We ran DFT (PBE) on PdPtGeSi in No. 8 and found that its calculated band gap is 0.00 eV. We ran r2SCAN+rVV10 on Rb2Mg2SbBi in No. 99 (+2% uniaxial strain along [001]) and found that its calculated band gap is 0.99 eV. We ran LDA (VWN) on an atomically thin sheet of HfSSe and found that its calculated band gap is 0.58 eV. When AlIn2ScO6 in No. 8 is calculated with HSE03, the calculated band gap is 4.05 eV. We ran PBE0 on Al4Cl7 in R-3m (at 4 GPa) and found that its calculated band gap is 4.08 eV. When hexagonal BN (at 1.5 GPa) is calculated with DFT (LDA), the calculated band gap is 3.17 eV. Measurements on BN (hexagonal, P63/mmc) at ambient pressure find a band gap of 5.8 eV (298 K). We ran hybrid DFT (HSE06) on an atomically thin sheet of ZnCdI4 and found that its calculated band gap is 3.22 eV. We ran PBE0@PBE on Zn3CdTe4 in No. 156 (+1.2% biaxial strain in the (0001) plane) and found that its calculated band gap is 2.49 eV.